Simulation summary

We ran WC on Hf₂CN in Pmmn, orthorhombic (remark: doubtful: it includes the strain energy of another functional's geometry) and found that its heat of formation is -1.7 eV per atom.

When VIrAl2 in P4/mmm is calculated with LDA (VWN), the DOS within ~0.2 eV of EF is 0.796 states/eV per atom and the average Fermi velocity is 3.492 10⁵ m/s.